orthorhombic GdThTe6 (No. 38)
functional: r2SCAN
density of states at the Fermi energy: 0.22 per eV per atom